CsAlSi [P-6m2] / RPA@r2SCAN / formation energy: -0.10 eV/atom